Calculated properties

compound	symmetry	case	method	remark	result
trigonal V2Hf3Se9Te	P3m1	neutral O_i center, 45-atom cell	rVV10	-	largest spin moment on one atom 1.345 μB
Nb2MnS6	-	neutral V_S center (site 1 of 3) in a sheet, 27-atom cell	sX-LDA	not the ground state; doubtful: this k-mesh is coarse for a metal	work function 5.7 eV
tetragonal Pd5MnSi	P4/mmm	neutral Mn_Si center, 28-atom cell, from the pure elements	GGA-PBEsol	-	formation energy 3.4 eV
orthorhombic PdHf2Si2	Immm	(100) face, 5.7 Å film	GGA-PBEsol	-	work function 4.2 eV
In2ZnPdPt2Hf3	-	film, in (010) orientation,, about 13 Å thick ({10-10} on the underlying hexagonal axes), with Cd for the outermost In	vdW-DF-cx	-	density of states within about 0.2 eV of the Fermi level 0.744 states/eV per atom
rhombohedral Sb2S2Se	R3m	Cl_Se center, 1 in 7	r2SCAN+D3(BJ)	-	substitution energy -0.2 eV
monoclinic Y5LaSb6	C2/m	-	r²SCAN	-	formation energy -1.4 eV per atom
1T-TiS2	-	Sb_Ti center, 1 in 9	PBEsol+DMFT	-	largest lasting moment of a d shell in the paramagnet 0.042 μB; largest instantaneous moment of a d shell 1.410 μB
tetragonal Cu2Pd3Ni3Pt4	I4/mmm	-	MACE-MPA-0 (machine-learned potential)	-	formation energy 0.0 eV per atom
Sc4Pb3Ge5	Cm	-	GGA-PBEsol	-	volume 21 Å³ per atom
tetragonal YB2C2	I4/mcm	(101) face, 12.7 Å film	r²SCAN	-	density of states within about 0.2 eV of the Fermi level 0.146 states/eV per atom
monoclinic ordered Mg0.25Cd0.25Zn0.5O	P2/m	-	r²SCAN	-	lattice constant a 5.354 Å; lattice constant b 3.090 Å; lattice constant c 5.398 Å
monoclinic Al3Ni7	C2/m	(010) face, 5.4 Å film	optPBE-vdW	-	density of states within about 0.2 eV of the Fermi level 0.906 states/eV per atom
cubic Ru2MnAs	Fm-3m	(110) face, 8.4 Å film	r²SCAN	-	density of states within about 0.2 eV of the Fermi level 0.561 states/eV per atom; spin polarisation near the Fermi level 36.83 %; largest spin moment on one atom 4.042 μB
In2TeSe	P3m1	-	GW (G0W0 from r2SCAN)	-	computed widest gap near the Fermi level 0.759 eV; computed gap between filled and empty levels 0.759 eV
tetragonal Pt14CrMo	P4/mmm	neutral Cr_Pt center (site 3 of 5), 32-atom cell, from the pure elements	MACE-MPA-0 (machine-learned potential)	-	formation energy -0.5 eV
Au7Ag5	C2/m	In substituting for Ag (next to 5 Ag and 7 Au), 1 in 15	GGA-PBEsol	-	substitution energy -0.4 eV
tetragonal Al8Ru	I4/mmm	(110) face, 11.9 Å film	r²SCAN	-	density of states within about 0.2 eV of the Fermi level 0.461 states/eV per atom
rhombohedral Ni2IrSc4	R-3m	(0001) face, 21.5 Å film	LDA	doubtful: it includes the strain energy of another functional's geometry	surface energy 1.1 J/m²
orthorhombic BiInMg	Pnma	neutral In_Bi center, 24-atom cell	GGA-PBEsol	-	density of states within about 0.4 eV of the Fermi level 0.339 states/eV per atom
AgZn2AlS4	I-42m	-	r²SCAN	-	hole mass (harmonic mean over directions) 0.720 m_e; shear modulus (Hill average) 28.54 GPa; Young's modulus (Hill average) 76.08 GPa; elastic constant C11 99.96 GPa; elastic constant C12 63.24 GPa; elastic constant C13 64.75 GPa
orthorhombic ordered Sr0.5Ca1.5Ge	Pmc21	(110) face, 12.8 Å film	WC	-	computed smallest direct gap 0.428 eV
monoclinic ordered Ge0.75Si0.25	P21/m	(100) face, 13.7 Å film, hydrogen-capped	HSEsol	-	electron affinity 3.4 eV
Nb2Pt9Al	P4/mmm	Au substituting for Pt (site 3 of 4), 1 in 18	r²SCAN	-	lattice constant a 3.960 Å; lattice constant c 11.85 Å; mean distance from the doped site to its 12 nearest neighbours 2.812 Å; change in volume per atom 0.558 %